Calculated properties

## Fe3O2(PO4)2 (P21/c)
r2SCAN+U results
44 component of the elastic stiffness tensor in Voigt notation: 68.4 GPa
55 component of the elastic stiffness tensor in Voigt notation: 51.0 GPa
66 component of the elastic stiffness tensor in Voigt notation: 68.7 GPa
15 component of the elastic stiffness tensor in Voigt notation: 17.7 GPa
25 component of the elastic stiffness tensor in Voigt notation: 19.2 GPa
35 component of the elastic stiffness tensor in Voigt notation: -3.8 GPa

## NpBr3 (neptunium(III) bromide) (#176)
r2SCAN+U results
absolute value of the spin moment μS at the Np site (SOC included): 3.72 μ_B
total spin magnetization with SOC: 3.88 μB per formula unit

## Sr2AgIrO6 (#2)
r2SCAN results
45 component of the elastic stiffness tensor in Voigt notation: -4.8 GPa
46 component of the elastic stiffness tensor in Voigt notation: 3.6 GPa
56 component of the elastic stiffness tensor in Voigt notation: -6.1 GPa

## Y2ZnTe (R-3m)
r2SCAN+rVV10 results
reflectivity at 450 nm: 33 %
reflectivity at 550 nm: 30 %
reflectivity at 633 nm: 43 %
reflectivity at 650 nm: 44 %

## WNi4Pt4 (I4/mmm)
r2SCAN results
free-carrier plasma frequency: 4.43 eV
root-mean-square Fermi velocity: 3.20 ×10⁵ m/s
figure of merit ρ0λ: 9.55 ×10⁻¹⁶ Ω m²
lowest Drude plasma frequency: 3.98 eV
plasma frequency along the direction where it is highest: 4.64 eV
resistivity scaling figure of merit ρλ for the best axis: 8.81 ×10⁻¹⁶ Ω m²

## KTl2TmCl6 (#148)
r2SCAN+rVV10 results
remark: 4f levels left out
computed Eg^dir: 4.46 eV

## Sr5In2Bi6 (#55)
r2SCAN+rVV10 results
In-site Vzz: 7.19 ×10²¹ V/m²
EFG asymmetry parameter η at the In site: 0.30
In quadrupolar coupling constant CQ (absolute value): 134 MHz
highest NQR transition frequency for In: 22.2 MHz

## Ni12Al3Sb (#123)
r2SCAN results
remark: metallic, and in good metals electrons carry most of the heat
B/G: 1.94
compressional wave velocity: 6.35 km s⁻¹
shear sound velocity: 3.51 km s⁻¹
mean sound velocity vm: 3.91 km s⁻¹
Debye characteristic temperature: 517 K
κ_min: 1.5 W m-1 K-1

## hexagonal potassium lithium sulphate
r2SCAN results
Li quadrupolar coupling constant CQ (absolute value): 0.051 MHz
highest NQR transition frequency for Li: 0.026 MHz
S-site Vzz: 0.33 ×10²¹ V/m²
EFG asymmetry parameter η at the S site: 0.00
S quadrupolar coupling constant CQ (absolute value): 0.562 MHz
highest NQR transition frequency for S: 0.281 MHz

## CaNi2Sn (#51)
r2SCAN results
unscreened Drude plasma energy: 4.15 eV
minimum unscreened plasma energy over polarizations: 3.96 eV
first (lowest) plasmon energy: 12.80 eV
plasmonic figure of merit −ε′/ε″ at 633 nm: 0.49
solar absorptivity of the opaque material: 37 %
daylight transmittance of a 10 nm film: 35 %

## Ni2CoGa (#12)
r2SCAN results
cell volume per atom: 11.2 Å^3/atom

## Ti3Ir2Au3 (#189)
r2SCAN results
average Bader charge of Ti: 1.57 e
average Bader charge of Ir: -1.38 e
average Bader charge of Au: -0.65 e

## Ba3SrNi (#221)
r2SCAN results
cell volume per atom: 49.9 Å^3/atom

## KCdVCl6 (#9)
HSE06 results
computed electronic band gap: 3.05 eV

## K2CaCu3F12 (#12)
r2SCAN results
magnetic polarization J: 0.064 T
spin polarization at the Fermi level: 48 %

## CsTlThCl6 (#163)
r2SCAN+rVV10 results
average QTAIM atomic volume of Cs: 40.9 Å^3
average QTAIM atomic volume of Tl: 33.8 Å^3
average QTAIM atomic volume of Th: 20.1 Å^3
average QTAIM atomic volume of Cl: 34.9 Å^3

## Nb2SiS10 (P21212)
r2SCAN+rVV10 results
bulk modulus B0: 17 GPa

## SrZn2SnSi (#107)
r2SCAN results
cell volume per atom: 21.8 Å^3/atom

## NiPd2Se6 (C2/m)
r2SCAN+rVV10 results
Ni 3d PDOS at EF (states/eV/Ni atom): 0.27
Pd 4d PDOS at EF (states/eV/Pd atom): 0.18
Se 4p PDOS at EF (states/eV/Se atom): 0.28

## BaP2TeS8 (R-3)
HSE06 results
computed electronic band gap: 1.90 eV

## Ca2Mg3Au4 (P21/c)
r2SCAN results
electronic DOS at the Fermi energy: 0.39 per eV per atom

## YOsRhSi2 (#119)
r2SCAN results
cell volume per atom: 16.5 Å^3/atom

## Ba6Co2ON6 (#148)
r2SCAN results
number of electrons per f.u. not assigned to any atom: 0.16

## RaHAt (P4/nmm)
HSE06 results
computed Eg^dir: 3.66 eV
computed band-gap energy (incl. SOC): 3.06 eV
computed lowest direct energy gap with spin–orbit effects: 3.06 eV

## Mg6Pt5Au (Cmmm)
r2SCAN results
interband contribution to ε2 at 0.5 eV: 33
interband contribution to ε2 at 0.75 eV: 27
interband contribution to ε2 at 1 eV: 21
interband contribution to ε2 at 1.25 eV: 18
interband contribution to ε2 at 1.5 eV: 16
interband contribution to ε2 at 2 eV: 16

## Cs2MgZn2S4 (#12)
r2SCAN+rVV10 results
electron effective mass for density of states calculations: 0.74 m0
effective density of states at the conduction band edge at room temperature: 1.6e+19 cm^-3
energy difference between the first and second conduction bands: 0.31 eV
hole effective mass mp*: 1.3 m0
m*_DOS,h: 2.7 m0
effective density of states in the valence band at room temperature: 1.1e+20 cm^-3

## CrTiVSe4 (Cm)
r2SCAN results
11 component of the elastic stiffness tensor in Voigt notation: 119 GPa
12 component of the elastic stiffness tensor in Voigt notation: 33.7 GPa
13 component of the elastic stiffness tensor in Voigt notation: 30.1 GPa
22 component of the elastic stiffness tensor in Voigt notation: 125 GPa
23 component of the elastic stiffness tensor in Voigt notation: 37.0 GPa
33 component of the elastic stiffness tensor in Voigt notation: 141 GPa

## Ca3Pd7P2 (Cmmm)
r2SCAN results
remark: metallic, and in good metals electrons carry most of the heat
B/G: 3.18
compressional wave velocity: 4.60 km s⁻¹
shear sound velocity: 2.16 km s⁻¹
mean sound velocity vm: 2.43 km s⁻¹
Debye characteristic temperature: 277 K
κ_min: 0.72 W m-1 K-1

## Ba3SrSb2O9 (#164)
r2SCAN results
E_f: -2.52 eV per atom

## Li2ZrGeTe4 (#10)
r2SCAN+rVV10 results
Zr 4d PDOS at EF (states/eV/Zr atom): 0.11
Ge 4s PDOS at EF (states/eV/Ge atom): 0.004
Ge 4p PDOS at EF (states/eV/Ge atom): 0.00
Te 5s PDOS at EF (states/eV/Te atom): 0.00
Te 5p PDOS at EF (states/eV/Te atom): 0.006

## C13H21NaO4 (#1)
r2SCAN+rVV10 results
E_f: -0.42 eV per atom

## MgIn2Br3Cl (#71)
r2SCAN+rVV10 shifted to the HSE06 gap results
refractive index in the long-wavelength limit: 2.13
optical dielectric constant: 4.55
real part of the complex refractive index at 589 nm: 2.24
birefringence in the long-wavelength limit: 0.041
refractive-index anisotropy at 589 nm: 0.039
Abbe value: 13